Calculated properties

At the r2SCAN+rVV10 level, Fr2(OH)Br (No. 11) shows a hole mass (along b) of 2.2 m_e and a hole mass (along c) of 4.4 m_e. According to DFT (r2SCAN), Rb2RuTa3O12 (R-3m) has a sizes of spin moments (with spin-orbit coupling, Ru) of 0.50 μB and a net spin moment (with spin-orbit coupling) of 0.98 μB per formula unit. At the r2SCAN+U+rVV10 shifted to the HSE06 gap level, potassium thallium manganese chloride (KTlMnCl4) (No. 11) shows a refractive index at long wavelengths of 1.77, an electronic permittivity of 3.14, a refractive index at 589 nm of 1.81, a birefringence at long wavelengths of 0.042, a birefringence at 589 nm of 0.047 and a Abbe number of 30. At the DFT (r2SCAN) level, Be2Am2GeO7 (No. 113) shows a volume of 11.7 Å³/atom. At the DFT (r2SCAN) level, BaSc2S3 (P-3m1) shows a reflectance (450 nm) of 7 %, a reflectance (550 nm) of 13 %, a reflectance (633 nm) of 48 % and a reflectance (650 nm) of 52 %. According to r2SCAN+rVV10, lanthanum chromium selenide (La3CrSe6) (No. 58) has a volume of 25.3 Å³/atom. At the DFT (r2SCAN) level, V6Cr5Ir intermetallic (No. 71) shows a resistivity times mean free path along worst axis of 13.5 ×10⁻¹⁶ Ω m² and a spin polarisation of current of -8 %. At the r2SCAN+rVV10 level, TmSCl (No. 59) shows an electron mass (along a) of 0.46 m_e, an electron mass (along c) of 0.83 m_e and an electron mass (along b) of 1.5 m_e.